| formula | method | W z-coordinate relative to the top atoms of the clean slab (positive towards vacuum) [Å] | W off-centering distance [Å] | minimum W–Ru interatomic distance [Å] | partial charge on W from Bader analysis [e] | largest shift in a host atom's position [Å] |
|---|---|---|---|---|---|---|
| single W_Ru defect on a site 2.3 Å under the stepped (10-15) surface of Ru | rev-vdW-DF2 | -2.25 | 0.04 | 2.53 | 0.90 | 0.04 |